DFT results

Ta<sub>2</sub>Mo<sub>16</sub>H<sub>3</sub>Te<sub>24</sub>(1 0 0) surface (P-1) / DFT-r2SCAN / surface formation energy: 0.31 J/m²
Li<sub>2</sub>Ir intermetallic (P6<sub>3</sub>/mmc) / r2SCAN, for its lowest face / surface energy γ: 0.79 J/m² / Φ: 4.03 eV
tungsten silicide (WSi<sub>2</sub>) (Fddd), (0 0 1) surface plane / DFT-r2SCAN / surface formation energy: 1.87 J/m²
barium hafnium titanium oxide (Ba<sub>2</sub>HfTiO<sub>6</sub>) (Fm-3m) / DFT-HSE06 / calculated minimum direct band gap: 4.03 eV / calculated band gap in the presence of spin-orbit coupling: 4.00 eV / ρ: 7.34 g cm⁻³ / energy above the lowest-energy combination of other phases: 5 meV atom⁻¹ [experimental value: BaHf0.5Ti0.5O3 (alloy, amorphous): optical gap 4.6 eV (film, spectroscopic ellipsometry)]
Li<sub>3</sub>SbTe<sub>3</sub> (Pna2<sub>1</sub>) / r2SCAN+D4 / total magnetic moment per atom: 0.00 μB/atom
MgInAlSiO<sub>6</sub>(1 0 1) surface (P2<sub>1</sub>) / DFT-r2SCAN / surface formation energy: 1.33 J/m²
AuScO2 (P63/mmc) / an optimally tuned hybrid (PBE-based, with a spin-orbit correction) / calculated direct–fundamental bandgap difference (optimally tuned hybrid functional): 0.00 eV
VS (Pmmn) / DFT-PBEsol / ρ: 5.20 g cm⁻³ / energy above the lowest-energy combination of other phases: 271 meV atom⁻¹ / total density of states (TDOS) at E<sub>F</sub>: 1.13 per eV per atom [experimental value: VS (phase not stated): density 4.89 g/cm³ (specific gravity)]
CaNi<sub>7</sub>Pt<sub>56</sub> intermetallic (Fm-3m), (1 1 1) surface plane / DFT-r2SCAN (remark: on the CaNi3Pt12 side of (111), O next to Ca, H to Pt) / kinetic barrier to dissociation of surface-bound H<sub>2</sub>O with the r2SCAN meta-GGA: 0.72 eV / H<sub>2</sub>O dissociation TS energy (r2SCAN): -0.17 eV
GaAl2Ge2As3 (R3m), (11-23) surface / DFT-r2SCAN / surface formation energy: 0.97 J/m²
C4H4I2 (P-1) / DFT-HSE06 / calculated minimum direct band gap: 3.66 eV / calculated band gap in the presence of spin-orbit coupling: 3.44 eV
OsIrSiP<sub>3</sub> (Pm) / DFT-r2SCAN / mean atomic volume: 15.0 Å^3/atom